| compound | system | theory | result |
|---|---|---|---|
| gas-phase abstraction Ir(EtCp)(CO)2 + H → Ir(cyclo[C(CH2CH2)CHCHCHCH])(CO)2 + H2 | - | ωB97X-D3(BJ) | C–H bond distance (reacting bond, first reactant) 1.10 Å; MBO(C–H) for the reacting bond in the first reactant 0.97; Ir Hirshfeld charge (first reactant) 0.04 e; partial charge on the reacting carbon atom of the first reactant (Hirshfeld) -0.12 e |
| gas-phase abstraction Co(Me-amd)2 + CH3 → Co(CH3NC(CH2)NCH3)(Me-amd) + CH4 | Me-amd: N,N'-dimethylacetamidinate | ωB97X-D3(BJ) | newly formed C–H bond distance in product 2 1.10 Å; Mayer bond order (MBO) of the newly formed C–H bond in the second product 1.00; Hirshfeld charge at the C center of the second product -0.17 e |
| gas-phase abstraction Ti(CH3)2Cp2 + CH3 → Ti(CH2)(CH3)Cp2 + CH4 | - | ωB97X-D3(BJ) | C–H bond distance (reacting bond, first reactant) 1.10 Å; MBO(C–H) for the reacting bond in the first reactant 0.91; Ti Hirshfeld charge (first reactant) 0.34 e; partial charge on the reacting carbon atom of the first reactant (Hirshfeld) -0.28 e |
| pre-reactive complex of the abstraction Al(C2H5)3 + H → Al(CH3CH)(C2H5)2 + H2 in the gas phase | spin multiplicity 2 | ωB97X-D3(BJ) | r_C–H (bond cleaved in the reaction) 1.10 Å; C-H MBO (bond broken on reaction) 0.93; H–H distance (bond formed in the reaction) 2.87 Å; bond order (Mayer) of the H-H bond created by the reaction 0.00 |
| gas-phase oxidative addition of CH4 to RhCl3 to form RhH(CH3)Cl3 | - | ωB97X-D3(BJ) | length of the reacting C–H bond in the second reactant 1.10 Å; Mayer's bond order for the reacting carbon-hydrogen bond in the second-listed reactant 1.00; Hirshfeld charge at the C center of the second reactant -0.17 e |